| Crystal | Space group | Functional | Reflectivity for light of wavelength 450 nm [%] | Reflectivity for light of wavelength 550 nm [%] | Reflectivity for light of wavelength 633 nm [%] | Reflectivity for light of wavelength 650 nm [%] |
|---|---|---|---|---|---|---|
| Nb2Pd3Cu | P4/mmm | DFT-r2SCAN | 55 | 61 | 66 | 67 |